Calculated properties

| formula | case | functional | Cu 2p3/2 BE (vs. EF, one-point calibration to experiment) [eV] | XPS chemical shift of Cu 2p3/2 from the substrate component [eV] | initial-state contribution to the Cu 2p3/2 core-level shift relative to the substrate peak [eV] | final-state term of ΔEB(Cu 2p3/2) relative to the substrate peak [eV] |
|---|---|---|---|---|---|---|
| bare Cu(111) slab | surface Cu atom (bonded to 9 Cu, and to 2 C of the adsorbate; 0.1 Å above the adsorbate-free surface's top heavy atom; one of 2 alike) beside intact adsorbed C2H2, surface coverage 1.14 nm⁻² | r2SCAN ΔSCF on r2SCAN+rVV10 geometries | 932.84 | 0.03 | 0.19 | -0.16 |